Computed values

| crystal | case | functional | remark | n-type Schottky barrier for P away from the electrode relative to P toward it [eV] |
|---|---|---|---|---|
| (001)-oriented polar orthorhombic Hf₀.₅Zr₀.₅O₂ (space group Pca2_1) between short-circuited (110)-oriented molybdenum electrodes | sharp-interface monodomain model, 8 cation planes, ordered alloy supercell, Mo (bcc, Im-3m) strained to the film's in-plane cell, cubic fluorite reference for P | PBEsol with a finer k-mesh on r²SCAN+rVV10 geometries | the same calculation in r2SCAN+rVV10 missed its lab check; includes any change in the interface's bonding | 0.21 |